Formula, Symmetry, Method, Result
1T-tantalum(IV) sulfide, #164, LDA+SOC, mean density of states in a window of roughly ±0.2 eV centred on E_F 0.456 states/eV per atom; average band velocity magnitude at E_F 5.718 10⁵ m/s
cubic intermetallic ScCu₄In, #216, WC, mean density of states in a window of roughly ±0.2 eV centred on E_F 0.110 states/eV per atom